DFT results

DFT (r2SCAN) run on Ta3PdAu (I4mm) finished: imaginary dielectric function ε2 (interband only) at 0.5 eV = 74, imaginary dielectric function ε2 (interband only) at 0.75 eV = 38, imaginary dielectric function ε2 (interband only) at 1 eV = 33, imaginary dielectric function ε2 (interband only) at 1.25 eV = 24, imaginary dielectric function ε2 (interband only) at 1.5 eV = 20, imaginary dielectric function ε2 (interband only) at 2 eV = 20
r2SCAN+rVV10 run on NbNiTe₅ (Cmcm, orthorhombic) finished: imaginary dielectric function ε2 (interband only) at 3 eV = 13, imaginary dielectric function ε2 (interband only) at 5 eV = 7.1